Relaxed structures from a DFT study of a Ga vacancy near the interface of SiO2 on the polar faces of Al0.25Ga0.75N

They can include metastable forms and reference structures, such as a clean host or a free molecule. Learned potentials proposed many of the starting structures, and made any amorphous part.

A periodic cell (Al20Ga58H6N75O73Si33, charge +1), relaxed in r2SCAN:
265
Lattice="11.4786 0 0 -0.4415 11.4701 0 0.8757 -0.6175 24.9292" pbc="T T T"
H 4.242 2.576 0.001
N 2.346 8.788 0.445
N 8.532 7.146 0.489
N 4.69 11.027 0.602
N 9.452 4.128 0.719
N 6.281 4.867 0.747
N 3.335 5.667 0.726
N 0.202 6.4 0.725
N 5.462 7.897 0.687
N 10.79 9.525 0.841
N 7.304 1.876 0.877
N 7.839 10.297 0.862
N 2.014 0.356 0.981
N 4.192 2.627 1.02
N 1.081 3.301 0.986
N 10.494 1.098 1.068
Ga 10.33 7.679 1.236
Ga 4.128 9.263 1.198
Ga 6.856 0.056 1.346
Ga 8.069 5.383 1.253
Ga 1.961 6.995 1.275
Ga 7.255 8.486 1.302
Al 1.095 9.991 1.335
Ga 9.088 2.362 1.433
Ga 2.845 3.933 1.431
Ga 11.204 4.657 1.355
Al 5.056 6.144 1.372
Ga 3.861 0.772 1.474
Ga 5.979 3.143 1.486
Al 9.538 10.808 1.467
Al 0.733 1.538 1.619
N 8.051 5.423 3.249
N 10.26 7.67 3.215
N 4.112 9.241 3.205
N 1.056 9.77 3.158
N 6.804 0.082 3.3
N 11.196 4.649 3.308
N 5.027 6.208 3.277
N 2.013 6.944 3.267
N 7.167 8.466 3.255
N 9.452 10.763 3.342
N 9.023 2.386 3.379
N 5.953 3.195 3.406
N 2.852 3.932 3.378
N 0.78 1.485 3.6
Al 2.381 8.744 3.847
Ga 10.813 9.464 3.84
Ga 4.52 11.11 3.797
Ga 4.185 2.593 3.912
Ga 9.404 4.203 3.943
Al 6.337 4.973 3.92
Al 3.301 5.719 3.912
Ga 0.183 6.483 3.864
Ga 8.515 7.202 3.893
Al 5.426 7.996 3.853
Ga 7.655 10.244 3.92
Ga 10.274 1.056 4.008
Ga 7.237 1.857 3.964
Ga 1.079 3.505 4.015
N 1.779 0.72 4.206
N 1.752 0.581 5.532
N 4.086 2.648 5.849
N 6.309 4.981 5.817
N 3.228 5.76 5.813
N 0.172 6.479 5.847
N 5.396 8.039 5.769
N 2.391 8.759 5.793
N 10.744 9.54 5.804
N 4.541 11.039 5.805
N 10.232 1.125 5.915
N 7.157 1.85 5.899
N 0.969 3.503 5.912
N 9.423 4.23 5.889
N 8.506 7.258 5.852
N 7.588 10.313 5.877
Ga 3.707 0.863 6.432
Al 1.916 6.988 6.414
Al 4.126 9.275 6.418
Ga 1.015 9.966 6.404
Al 6.731 0.099 6.461
Ga 0.471 1.731 6.507
Ga 8.917 2.431 6.484
Ga 5.882 3.201 6.484
Ga 2.775 3.98 6.469
Al 11.148 4.75 6.475
Ga 8.059 5.481 6.528
Ga 5.002 6.263 6.506
Ga 10.281 7.755 6.461
Ga 7.153 8.511 6.501
Ga 9.386 10.778 6.473
N 1.91 6.986 8.311
N 4.161 9.258 8.337
N 1.051 10.144 8.347
N 6.722 0.125 8.361
N 3.62 0.903 8.369
N 0.618 1.602 8.41
N 8.943 2.409 8.393
N 5.835 3.243 8.433
N 2.791 3.94 8.392
N 11.159 4.696 8.351
N 10.261 7.797 8.406
N 9.407 10.784 8.397
N 8.013 5.464 8.476
N 5.04 6.266 8.497
N 7.111 8.496 8.463
Al 4.09 2.695 8.936
Ga 2.365 8.788 8.896
Al 1.927 0.397 9.044
Ga 10.267 1.118 8.99
Ga 7.173 1.923 9.032
Ga 1.009 3.424 9.05
Ga 9.391 4.189 9.037
Ga 3.255 5.712 9.038
Ga 0.102 6.493 8.954
Ga 7.623 10.298 9.008
Ga 4.528 11.06 9.018
Al 6.297 4.969 9.141
Ga 8.495 7.261 9.114
Al 5.399 8.028 9.15
Ga 10.755 9.564 9.075
N 4.063 2.738 10.767
N 2.336 8.719 10.828
N 10.279 1.137 10.883
N 9.414 4.121 10.94
N 0.136 6.514 10.873
N 7.67 10.309 10.921
N 1.974 0.412 10.984
N 7.23 1.932 10.978
N 0.973 3.327 10.984
N 3.179 5.745 11.018
N 4.505 11.047 11.001
N 6.293 4.947 11.097
N 8.517 7.263 11.05
N 5.316 8.098 11.14
N 10.816 9.604 11.067
Al 1.856 6.983 11.197
Ga 6.77 0.129 11.527
Ga 3.789 1.026 11.535
Ga 11.178 4.694 11.53
Al 0.529 1.556 11.566
Al 8.998 2.387 11.568
Ga 5.795 3.099 11.584
Ga 1.163 10.077 11.591
Ga 9.41 10.849 11.556
Ga 2.729 3.911 11.656
Ga 8.14 5.426 11.673
Ga 10.311 7.763 11.75
Ga 7.194 8.558 11.69
Al 3.919 9.357 11.651
Ga 4.954 6.231 11.809
O 5.032 1.97 13.022
O 2.646 9.763 13.097
O 11.698 0.948 13.174
H 2.796 3.796 13.171
O 6.922 -0.053 13.294
O 9.297 2.138 13.254
O 11.386 5.158 13.263
H 10.52 7.894 13.262
O 8.69 5.268 13.378
O 7.501 8.924 13.456
O 4.968 6.023 13.628
O 9.068 11.041 13.725
Si 10.283 1.086 13.964
Si 7.478 10.418 14.047
Si 10.079 5.243 14.195
Si 5.181 2.273 14.641
O 3.257 7.698 14.575
O 6.37 3.405 14.744
Si 2.992 9.281 14.675
O 4.387 10.044 14.886
Si 4.119 6.362 14.962
O 3.71 2.728 15.131
O 10.145 3.996 15.213
O 10.094 6.555 15.177
O 2.977 5.238 15.261
O 10.618 1.456 15.496
O 5.58 1.016 15.559
O 6.902 10.487 15.568
O 1.139 3.241 15.689
Si 2.673 3.751 15.835
O 1.895 9.544 15.828
O 7.743 5.592 15.875
Si 5.349 10.916 15.857
Si 11.053 2.954 16.017
Si 7.106 4.078 16.043
O 5.021 6.609 16.327
Si 8.938 6.668 16.286
O 8.635 8.267 16.516
O 8.112 3.011 16.726
O 10.935 9.64 16.652
O 5.896 4.284 17.106
Si 0.98 9.381 17.178
O 4.844 10.558 17.34
O 2.969 3.757 17.402
Si 9.482 9.385 17.351
O 10.598 3.063 17.577
Si 5.569 5.775 17.65
O 8.633 10.745 17.619
O 9.452 6.171 17.741
O 1.094 7.917 17.913
Si 9.039 2.965 18.07
O 1.448 10.519 18.257
O 6.902 6.284 18.475
O 4.374 5.63 18.718
Si 3.129 4.588 18.758
Si 8.472 0.027 18.947
O 8.848 1.585 18.866
Si 8.409 5.778 18.92
O 9.879 8.901 18.852
Si 4.921 10.991 18.9
O 1.82 5.513 18.985
O 6.899 -0.115 19.137
O 4.499 0.88 19.13
O 8.545 4.164 19.06
Si 1.387 7.044 19.277
Si 1.693 -0.392 19.785
O 3.411 3.417 19.827
O 4.442 9.711 19.793
O 2.117 1.155 20.002
O 2.61 7.781 20.034
Si 3.6 1.838 20.1
Si 9.953 9.835 20.187
O 11.193 10.861 20.194
O 8.892 6.493 20.284
O 11.571 6.883 20.259
O 8.658 10.78 20.262
Si 3.27 9.082 20.729
O 2.139 10.233 20.839
Si 10.184 7.117 21.044
O 10.039 8.71 21.329
O 4.359 1.866 21.529
O 5.837 -0.275 22.074
O 3.659 8.64 22.255
O 10.128 6.433 22.55
Si 5.299 1.138 22.598
O 5.386 4.134 23.237
O 6.186 8.613 23.174
O 11.521 4.249 23.31
O 1.568 7.306 23.271
O 6.507 1.899 23.38
O 8.829 4.038 23.398
O 2.788 4.679 23.351
O 7.449 6.229 23.396
O 10.284 1.858 23.477
O 4.732 6.564 23.539
Ga 6.076 10.357 23.507
O 8.262 -0.584 23.584
O 1.663 0.886 23.645
O 8.79 8.316 23.587
Si 2.729 8.361 23.571
Ga 7.061 3.678 23.72
Ga 1.229 5.553 23.686
Si 9.002 6.727 23.676
O 2.069 9.862 23.741
O 10.409 10.35 23.69
O 4.228 0.624 23.783
Si 10.261 3.421 23.827
Si 4.245 5.035 23.844
Si 6.194 7.203 23.836
Ga 11.401 0.569 23.978
Si 8.928 9.841 24.021
Si 2.833 -0.078 24.134
H 8.155 1.235 24.779
H 11.593 9.008 24.753
H 1.949 2.561 24.893

A periodic cell (Al20Ga58H6N75O73Si33, charge +1), relaxed in r2SCAN:
265
Lattice="11.4786 0 0 -0.4415 11.4701 0 0.8757 -0.6175 24.9292" pbc="T T T"
N 2.29 8.823 0.393
N 8.485 7.16 0.497
N 4.61 11.059 0.577
N 9.409 4.14 0.703
N 3.304 5.725 0.713
N 0.16 6.426 0.701
N 5.413 7.936 0.678
N 1.863 0.339 0.78
N 1.064 3.381 0.834
N 6.241 4.883 0.753
N 10.724 9.531 0.802
N 7.249 1.892 0.887
N 4.144 2.709 0.933
N 7.769 10.333 0.862
N 10.44 1.131 0.991
Ga 3.688 0.864 1.056
Ga 10.287 7.691 1.236
Ga 4.063 9.291 1.192
Ga 11.167 4.68 1.327
Ga 8.034 5.395 1.26
Ga 1.915 7.035 1.261
Ga 7.214 8.51 1.304
Al 1.023 10.005 1.274
Ga 6.767 0.081 1.356
Al 0.695 1.625 1.401
Ga 9.046 2.375 1.426
Ga 2.803 3.998 1.409
Al 5.025 6.178 1.373
Al 9.496 10.835 1.43
Ga 5.927 3.159 1.498
N 1.04 9.809 3.1
N 10.253 7.676 3.213
N 4.07 9.243 3.203
N 6.662 0.1 3.309
N 3.331 0.936 3.281
N 1.033 1.533 3.299
N 2.835 4.045 3.346
N 11.197 4.629 3.279
N 8.039 5.416 3.251
N 5.02 6.231 3.277
N 1.979 6.987 3.252
N 7.15 8.486 3.255
N 9.435 10.775 3.307
N 9.041 2.353 3.374
N 5.902 3.178 3.415
N 2.089 0.728 3.783
Ga 10.812 9.481 3.843
Ga 10.404 1.043 3.945
Ga 9.407 4.185 3.933
Al 6.321 4.976 3.926
Al 3.28 5.788 3.914
Ga 0.17 6.47 3.864
Ga 8.505 7.21 3.897
Al 5.412 8.011 3.863
Al 2.333 8.77 3.859
Ga 7.621 10.279 3.911
Ga 4.431 11.025 3.924
Ga 7.225 1.851 3.976
Ga 4.106 2.746 3.967
Ga 1.106 3.481 3.965
N 6.318 4.967 5.817
N 3.234 5.771 5.813
N 0.19 6.436 5.84
N 8.525 7.254 5.848
N 5.401 8.049 5.775
N 2.383 8.775 5.802
N 10.801 9.538 5.805
N 10.409 1.098 5.861
N 7.21 1.838 5.902
N 4.085 2.622 5.88
N 1.018 3.402 5.874
N 9.453 4.207 5.872
N 7.604 10.329 5.865
N 4.513 11.046 5.875
Al 1.918 7.002 6.422
Ga 9.433 10.772 6.448
Al 6.73 0.1 6.481
Ga 3.551 0.825 6.513
Ga 0.72 1.556 6.518
Ga 9.018 2.388 6.456
Ga 5.9 3.174 6.498
Ga 2.79 3.978 6.478
Al 11.192 4.682 6.459
Ga 8.084 5.462 6.519
Ga 5.015 6.26 6.512
Ga 10.318 7.75 6.456
Ga 7.171 8.515 6.498
Al 4.117 9.268 6.456
Ga 1.073 10.109 6.461
N 11.195 4.667 8.337
N 1.931 6.972 8.317
N 6.748 0.11 8.372
N 8.987 2.379 8.369
N 5.865 3.228 8.441
N 2.816 3.928 8.399
N 10.284 7.778 8.401
N 4.175 9.242 8.365
N 1.069 10.111 8.435
N 9.438 10.772 8.379
N 3.663 0.897 8.46
N 0.66 1.58 8.451
N 8.041 5.444 8.466
N 5.064 6.254 8.499
N 7.134 8.487 8.458
Ga 0.124 6.469 8.948
Ga 2.379 8.765 8.931
Ga 10.311 1.099 8.991
Ga 7.212 1.909 9.026
Al 4.119 2.684 8.961
Ga 9.424 4.165 9.023
Ga 3.275 5.701 9.044
Ga 7.656 10.289 9.005
Ga 4.556 11.05 9.044
Al 1.962 0.373 9.101
Ga 1.038 3.401 9.06
Al 6.325 4.956 9.138
Ga 8.52 7.246 9.103
Ga 10.777 9.544 9.087
Al 5.423 8.018 9.157
N 4.089 2.737 10.791
N 10.306 1.122 10.889
N 9.438 4.105 10.93
N 0.156 6.494 10.868
N 2.362 8.692 10.864
N 7.698 10.297 10.919
N 2.001 0.397 11.035
N 7.258 1.92 10.974
N 0.998 3.316 10.997
N 3.204 5.731 11.024
N 8.54 7.25 11.041
N 4.534 11.031 11.025
N 6.321 4.937 11.095
N 5.345 8.085 11.145
N 10.833 9.587 11.084
Al 1.874 6.96 11.214
Ga 6.798 0.116 11.528
Ga 3.818 1.016 11.55
Ga 11.199 4.679 11.532
Al 0.554 1.546 11.584
Al 9.024 2.373 11.567
Ga 5.825 3.089 11.587
Ga 1.185 10.057 11.61
Ga 9.435 10.836 11.562
Ga 2.754 3.902 11.671
Ga 8.166 5.414 11.664
Ga 10.332 7.746 11.749
Ga 7.222 8.545 11.688
Al 3.946 9.342 11.668
Ga 4.98 6.22 11.808
O 5.065 1.966 13.033
O 2.669 9.763 13.113
O 11.711 0.958 13.196
H 2.804 3.796 13.188
O 6.946 -0.065 13.297
O 9.305 2.132 13.257
O 11.401 5.153 13.266
H 10.54 7.861 13.262
O 8.706 5.265 13.374
O 7.531 8.914 13.455
O 4.989 6.021 13.629
O 9.089 11.036 13.737
Si 10.293 1.085 13.975
Si 7.502 10.406 14.048
Si 10.092 5.244 14.194
Si 5.204 2.271 14.648
O 3.275 7.694 14.586
Si 3.006 9.277 14.684
O 6.386 3.409 14.757
O 4.398 10.039 14.912
Si 4.138 6.358 14.96
O 3.731 2.72 15.144
O 10.156 3.998 15.215
O 10.103 6.554 15.181
O 2.996 5.233 15.256
O 10.618 1.459 15.51
O 5.612 1.016 15.564
O 6.924 10.473 15.568
O 1.153 3.236 15.683
Si 2.687 3.747 15.829
O 1.892 9.534 15.825
O 7.756 5.589 15.885
Si 5.376 10.916 15.859
Si 11.066 2.957 16.017
Si 7.12 4.075 16.057
O 5.04 6.602 16.326
Si 8.948 6.667 16.291
O 8.635 8.264 16.524
O 10.922 9.65 16.647
O 8.129 3.01 16.739
O 5.912 4.28 17.124
Si 0.967 9.38 17.166
O 2.969 3.769 17.4
Si 9.475 9.388 17.355
O 4.884 10.575 17.351
O 10.62 3.077 17.581
O 8.621 10.743 17.633
Si 5.58 5.775 17.653
O 9.462 6.177 17.75
O 1.065 7.916 17.904
Si 9.063 2.972 18.077
O 1.439 10.519 18.242
O 6.91 6.284 18.484
O 4.377 5.644 18.715
Si 3.129 4.606 18.75
Si 5.384 -0.459 18.907
O 8.888 1.592 18.878
Si 8.417 5.78 18.925
O 9.882 8.905 18.855
Si 8.483 0.041 18.961
O 1.82 5.529 18.985
O 4.497 0.886 19.142
O 8.563 4.167 19.07
O 6.909 -0.068 19.17
Si 1.371 7.056 19.271
Si 1.695 -0.376 19.761
O 3.411 3.436 19.821
O 4.475 9.711 19.779
O 2.09 1.183 19.949
O 2.59 7.82 20.008
Si 3.575 1.853 20.08
Si 9.959 9.834 20.192
O 11.21 10.847 20.208
O 8.89 6.494 20.294
O 11.566 6.885 20.27
O 8.671 10.789 20.274
Si 3.283 9.103 20.698
O 2.189 10.292 20.809
Si 10.178 7.12 21.055
O 10.033 8.712 21.338
O 4.288 1.875 21.536
O 5.791 -0.255 22.054
O 3.665 8.644 22.221
Si 5.243 1.148 22.585
O 10.106 6.448 22.57
O 6.167 8.624 23.142
O 5.354 4.161 23.237
O 1.564 7.267 23.197
O 11.488 4.236 23.295
O 6.429 1.916 23.39
O 10.18 1.884 23.436
O 8.785 4.08 23.389
O 2.759 4.667 23.357
O 7.408 6.242 23.4
O 1.555 0.87 23.45
O 4.692 6.591 23.514
Si 2.695 8.347 23.505
Ga 6.035 10.36 23.473
O 8.207 -0.562 23.57
O 8.744 8.326 23.597
O 1.955 9.816 23.574
Ga 7.025 3.708 23.723
Ga 1.193 5.546 23.667
Si 8.963 6.736 23.682
O 10.339 10.357 23.672
O 4.141 0.587 23.752
Si 10.209 3.44 23.813
Si 4.211 5.065 23.838
Si 6.155 7.224 23.826
Ga 11.305 0.591 23.893
Si 2.69 -0.122 23.951
Si 8.861 9.856 24.018
H 1.969 2.775 24.736
H 11.525 8.998 24.712
H 8.104 1.249 24.79
H 5.155 2.196 24.852

A periodic cell (Al20Ga58H6N75O73Si33, charge +1), relaxed in r2SCAN:
265
Lattice="11.4786 0 0 -0.4415 11.4701 0 0.8757 -0.6175 24.9292" pbc="T T T"
N 2.243 8.821 0.396
N 8.44 7.137 0.493
N 4.595 11.002 0.503
Ga 3.668 0.823 0.693
N 9.351 4.12 0.69
N 3.248 5.686 0.723
N 0.109 6.422 0.691
N 5.369 7.906 0.662
N 1.795 0.365 0.792
N 0.991 3.364 0.826
N 6.184 4.841 0.774
N 10.684 9.541 0.809
N 7.717 10.312 0.838
N 10.332 1.109 0.905
N 7.165 1.872 0.894
N 4.074 2.661 0.964
Ga 10.248 7.698 1.23
Ga 4.024 9.26 1.167
Ga 6.719 0.055 1.341
Ga 11.109 4.673 1.337
Ga 7.985 5.373 1.26
Ga 1.862 7.017 1.259
Ga 7.175 8.488 1.29
Al 0.987 10.019 1.321
Ga 8.976 2.357 1.423
Ga 2.715 3.955 1.432
Al 4.97 6.148 1.372
Al 9.437 10.838 1.422
Al 0.559 1.627 1.508
Ga 5.851 3.125 1.544
N 1.035 9.781 3.118
N 7.974 5.423 3.248
N 1.954 6.96 3.246
N 10.206 7.718 3.204
N 7.116 8.477 3.247
N 4.067 9.189 3.192
N 6.602 0.081 3.312
N 0.507 1.757 3.3
N 11.108 4.734 3.279
N 4.974 6.2 3.279
N 9.378 10.803 3.297
N 8.881 2.388 3.365
N 2.745 4.009 3.366
N 5.773 3.145 3.462
Ga 0.123 6.511 3.849
Al 2.317 8.737 3.831
Ga 10.788 9.527 3.804
Ga 10.333 1.13 3.896
Ga 0.944 3.442 3.92
Ga 9.355 4.197 3.912
Al 6.276 4.959 3.928
Al 3.229 5.756 3.909
Ga 8.482 7.21 3.88
Al 5.405 7.958 3.861
Ga 7.623 10.264 3.902
Ga 7.142 1.851 3.992
Ga 4.511 10.849 4.035
Ga 3.979 2.791 4.112
N 2.905 0.66 4.54
N 2.138 0.429 5.524
N 6.346 4.999 5.822
N 3.253 5.77 5.818
N 0.196 6.488 5.839
N 8.541 7.27 5.842
N 5.433 8.036 5.779
N 2.458 8.733 5.784
N 10.817 9.558 5.779
N 10.359 1.126 5.854
N 7.204 1.844 5.929
N 1.02 3.519 5.87
N 9.451 4.23 5.867
N 7.657 10.317 5.864
N 4.168 2.724 6
N 4.672 10.991 5.958
Ga 0.632 1.724 6.394
Ga 9.014 2.416 6.45
Al 11.186 4.744 6.444
Al 1.938 6.996 6.413
Ga 10.327 7.782 6.44
Ga 1.121 10.002 6.355
Ga 9.473 10.798 6.43
Al 6.854 0.087 6.524
Ga 5.98 3.245 6.542
Ga 2.768 4.024 6.521
Ga 8.109 5.494 6.518
Ga 5.027 6.261 6.519
Ga 7.199 8.517 6.501
Al 4.166 9.227 6.499
Ga 3.995 0.929 6.609
N 0.707 1.593 8.346
N 11.207 4.694 8.332
N 1.954 6.989 8.315
N 1.118 10.145 8.337
N 6.796 0.125 8.409
N 9.009 2.404 8.371
N 2.832 3.956 8.432
N 10.31 7.803 8.393
N 4.208 9.243 8.394
N 9.469 10.788 8.369
N 3.721 0.912 8.467
N 5.907 3.252 8.48
N 8.063 5.471 8.471
N 5.086 6.264 8.512
N 7.159 8.502 8.468
Ga 10.352 1.121 8.947
Ga 0.144 6.491 8.942
Ga 2.396 8.786 8.918
Al 1.986 0.393 9.043
Al 4.152 2.734 8.984
Ga 1.046 3.413 9.039
Ga 9.443 4.189 9.019
Ga 10.821 9.571 9.047
Ga 7.704 10.293 9.021
Ga 7.252 1.928 9.054
Ga 3.294 5.729 9.063
Ga 8.552 7.267 9.107
Ga 4.615 11.035 9.082
Al 6.356 4.982 9.161
Al 5.456 8.02 9.178
N 4.116 2.756 10.805
N 2.382 8.716 10.85
N 10.342 1.141 10.853
N 9.46 4.123 10.927
N 0.18 6.511 10.865
N 7.731 10.309 10.934
N 2.03 0.415 10.985
N 7.288 1.935 10.998
N 1.013 3.322 10.979
N 3.223 5.752 11.042
N 8.569 7.267 11.048
N 4.564 11.043 11.044
N 6.345 4.955 11.112
N 10.871 9.605 11.051
Al 1.894 6.984 11.216
N 5.37 8.097 11.161
Ga 6.834 0.131 11.549
Ga 11.221 4.694 11.523
Ga 9.476 10.854 11.534
Ga 3.842 1.031 11.553
Al 0.58 1.552 11.563
Al 9.063 2.387 11.557
Ga 5.854 3.105 11.606
Ga 1.21 10.083 11.596
Ga 2.764 3.917 11.669
Ga 8.193 5.43 11.668
Ga 10.364 7.769 11.739
Ga 7.251 8.557 11.704
Al 3.966 9.352 11.674
Ga 5.002 6.232 11.825
O 5.071 1.958 13.036
O 2.676 9.777 13.108
O 11.741 0.915 13.164
O 9.363 2.128 13.239
H 2.793 3.79 13.186
O 6.971 -0.05 13.315
O 11.416 5.159 13.26
H 10.576 7.901 13.252
O 8.721 5.26 13.377
O 7.539 8.919 13.472
O 5.01 6.012 13.64
O 9.11 11.032 13.749
Si 10.331 1.068 13.963
Si 7.522 10.412 14.064
Si 10.11 5.242 14.193
O 3.291 7.698 14.555
Si 5.21 2.267 14.652
O 6.397 3.401 14.745
Si 3.011 9.278 14.679
O 4.402 10.043 14.909
Si 4.146 6.362 14.959
O 3.74 2.729 15.142
O 10.17 3.994 15.212
O 10.115 6.553 15.177
O 3 5.242 15.252
O 10.661 1.452 15.493
O 5.611 1.014 15.574
O 6.926 10.474 15.58
O 1.164 3.243 15.68
Si 2.696 3.756 15.828
O 1.897 9.513 15.823
O 7.762 5.587 15.873
Si 5.377 10.913 15.867
Si 11.08 2.953 16.013
Si 7.126 4.076 16.046
O 5.037 6.614 16.328
Si 8.955 6.663 16.284
O 8.638 8.259 16.516
O 10.927 9.636 16.645
O 8.132 3.007 16.727
O 5.91 4.284 17.104
Si 0.97 9.363 17.166
O 2.975 3.778 17.398
Si 9.479 9.378 17.352
O 4.873 10.567 17.354
O 10.62 3.059 17.573
Si 5.582 5.776 17.647
O 8.628 10.737 17.628
O 9.466 6.168 17.741
O 1.065 7.902 17.909
Si 9.062 2.961 18.067
O 1.444 10.504 18.237
O 6.914 6.28 18.471
O 4.385 5.643 18.715
Si 3.136 4.607 18.754
O 8.874 1.582 18.866
Si 8.419 5.771 18.915
O 9.876 8.892 18.852
Si 4.935 10.994 18.914
Si 8.481 0.028 18.956
O 1.828 5.526 18.999
O 8.562 4.158 19.057
O 6.907 -0.094 19.167
O 4.5 0.875 19.156
Si 1.362 7.048 19.285
Si 1.686 -0.38 19.75
O 3.422 3.429 19.816
O 4.463 9.695 19.787
O 2.072 1.185 19.911
O 2.567 7.825 20.03
Si 3.556 1.844 20.071
Si 9.953 9.818 20.192
O 11.204 10.83 20.195
O 8.879 6.482 20.287
O 11.551 6.865 20.271
O 8.668 10.778 20.269
Si 3.266 9.108 20.716
O 2.187 10.313 20.81
Si 10.163 7.102 21.059
O 10.021 8.695 21.334
O 4.232 1.855 21.547
O 5.735 -0.278 22.038
O 3.624 8.662 22.25
Si 5.197 1.123 22.576
O 10.073 6.427 22.567
O 6.138 8.553 23.069
O 1.533 7.242 23.184
O 5.3 4.113 23.26
O 11.432 4.226 23.284
O 1.459 0.852 23.378
O 6.359 1.872 23.421
O 10.105 1.882 23.379
O 8.727 4.073 23.392
O 2.708 4.638 23.353
O 7.365 6.196 23.397
Ga 6.036 10.286 23.394
O 4.646 6.549 23.514
Si 2.636 8.341 23.518
O 7.74 10.871 23.52
O 8.692 8.287 23.585
O 1.867 9.796 23.577
O 10.299 10.32 23.605
O 4.052 0.539 23.733
Ga 6.978 3.685 23.747
Ga 1.144 5.525 23.669
Si 8.922 6.698 23.677
Si 10.156 3.423 23.802
Si 4.155 5.028 23.85
Si 6.112 7.179 23.808
Si 2.545 -0.137 23.95
Ga 11.207 0.576 23.868
Si 8.834 9.821 23.989
H 1.906 2.767 24.73
H 11.5 9.022 24.72
H 8.002 1.244 24.797
H 5.104 2.233 24.892
